ωB97M-V with measured sublimation enthalpies gives the reaction RhCl(PF3)2(g) + 2 N2O(g) → Rh(s) + 2 POF3(g) + 1/2 Cl2(g) + 2 N2(g) (remark: this method missed its lab check) a reaction enthalpy at 298 K of -7.31 eV.
ωB97M-V with measured sublimation enthalpies gives the reaction RuCp2(g) + 1/3 (CH3)3CNH2(g) → Ru(s) + 2 CpH(g) + 1/3 CH3CCH(g) + 1/3 HCN(g) (remark: this method missed its lab check) a reaction enthalpy at 298 K of 1.72 eV.
ωB97M-V with measured sublimation enthalpies gives the reaction Mo(CH2CHCH2)Cp(CO)2(g) + 14/3 O3(g) → Mo(s) + 6 CO2(g) + 4 CO(g) + 5 H2(g) (remark: this method missed its lab check) a reaction enthalpy at 298 K of -36.05 eV.